Calculations on a Si vacancy with added H near the interface of Si<sub>2</sub>N<sub>2</sub>O on Si(001) (depth in Si = 3.5 Å, relative to interface 1) with HSE06 (remark: one site in one model; a broken-symmetry spin state; not checked against measurements) yield a passivation energy relative to H<sub>2</sub> molecules (negative if exothermic) with the Fermi level at Si midgap of -1.01 eV. Calculations on nitrogen substituting for oxygen together with added hydrogen near the amorphous HfO<sub>2</sub>/amorphous InGa<sub>3</sub>Zn<sub>2</sub>O<sub>8</sub> interface (in the amorphous InGa<sub>3</sub>Zn<sub>2</sub>O<sub>8</sub>, 2.3 Å away from interface 1) with r2SCAN (remark: one site in one model; includes a wider rearrangement of the stack; its depth differs with its charge; the passivant doesn't stay bonded at the defect; not checked against measurements) yield a passivation energy with respect to molecular H<sub>2</sub> for E<sub>F</sub> at midgap of amorphous InGa<sub>3</sub>Zn<sub>2</sub>O<sub>8</sub> (exothermic < 0) of -1.25 eV. Calculations on oxygen vacancy with 2 incorporated hydrogen atoms near the interface of amorphous Al<sub>2</sub>O<sub>3</sub> on amorphous InGa<sub>3</sub>Zn<sub>2</sub>O<sub>8</sub> (in the amorphous Al<sub>2</sub>O<sub>3</sub>, 0.7 Å away from interface 1) with HISS (remark: one site in one model; includes a wider rearrangement of the stack; an unsure charge correction; a lower structure may be missing; the passivant doesn't stay bonded at the defect; a nearby site is lower; a lower state of another sort isn't counted; not checked against measurements) yield a passivation energy with respect to molecular H<sub>2</sub> for E<sub>F</sub> at midgap of amorphous InGa<sub>3</sub>Zn<sub>2</sub>O<sub>8</sub> (exothermic < 0) of -3.64 eV. With r2SCAN, we obtain for an O vacancy with added H near the interface of amorphous Al2O3 on β-Ga2O3(-201) (1.4 Å into the amorphous Al2O3 from interface 1) (remark: one site in one model; a lower structure may be missing; the passivant doesn't stay bonded at the defect; its depth differs with its charge; not checked against measurements) a passivation reaction energy (negative if exothermic) exchanging atoms with H2 molecules (Fermi level at mid-gap of β-Ga2O3) of -1.39 eV. With HSE06, we obtain for C on Si's site with added H near the interface of pseudomorphic Si0.75Ge0.25 on Si(001) (depth in Si = 3.4 Å, relative to interface 1) (remark: one site in one model; not checked against measurements) a passivation energy referenced to molecular H<sub>2</sub> (negative = exothermic, E<sub>F</sub> at mid-gap of Si<sub>0.75</sub>Ge<sub>0.25</sub>) of 0.61 eV. With HSE06, we obtain for Mg on Ga's site with added H near the interface of Si3N4 on the polar faces of GaN (0.9 Å into the GaN from interface 1, the Ga face, (0001), of GaN against Si3N4) (remark: one site in one model; its depth differs with its charge; not checked against measurements) a passivation energy referenced to molecular H<sub>2</sub> (negative = exothermic, E<sub>F</sub> at mid-gap of GaN) of -1.84 eV. With HSE06, we obtain for a complex of a Ga vacancy and added H near the a-HfO<sub>2</sub>/a-InGaZnO<sub>4</sub> heterointerface (in the amorphous InGaZnO<sub>4</sub>, 1.0 Å away from interface 1) (remark: one site in one model; includes a wider rearrangement of the stack; an unsure charge correction; a broken-symmetry spin state; not checked against measurements) a passivation energy with respect to molecular H<sub>2</sub> for E<sub>F</sub> at midgap of amorphous InGaZnO<sub>4</sub> (exothermic < 0) of -2.51 eV. Calculations on a Si vacancy with added H near the interface of HfO<sub>2</sub> on Si(001) (3.1 Å beneath the top (001) surface of Si in contact with HfO<sub>2</sub>, interface 1) with HSE06 (remark: one site in one model; includes a wider rearrangement of the stack; its rebonding leaves an atom further out short of a bond; the passivant doesn't stay bonded at the defect; its depth differs with its charge; not checked against measurements) yield a passivation energy relative to H<sub>2</sub> molecules (negative if exothermic) with the Fermi level at Si midgap of -0.53 eV.